{"compound": "Al2O3/Al0.25Ga0.75N(0001)", "system": "Al atom (bonded to 4 O at 1.75 to 1.78 Å; 2.2 Å from the defect's centre; 4.4 Å into the amorphous Al2O3 from the interface at the Ga face (0001) of Al0.25Ga0.75N) at interstitial H (charge +1; 4.9 Å into the amorphous Al2O3 from the interface at the N face (000-1) of Al0.25Ga0.75N) in a stack", "method": "HSE06", "remark": "one small model of the interface; the glass has partly ordered", "ground-state Al partial charge from intrinsic atomic orbitals [e]": 1.37}